Calculated properties

When an O atom (bonded to 1 In, 1 Ga and 1 Zn; 2.66 Å from the defect) at interstitial H (charge +1; as a hydroxyl; nearest metals Zn at 2.3 Å, In at 2.5 Å, Zn at 2.8 Å, In at 2.9 Å and Zn at 3.1 Å) in a-InGaZnO₄ model prepared by cooling at 270 K/ps is calculated with r2SCAN (remark: not checked against measurements; a learned potential made the glass; without the cell's charged background, about 0.2 eV higher per unit of positive charge; with the core hole its sign may differ), the O 1s binding energy shift in the initial-state approximation, relative to the O mean in the pristine film is -0.05 eV and the O 1s binding energy shift in the initial-state approximation, relative to the same atom without the defect is 0.26 eV.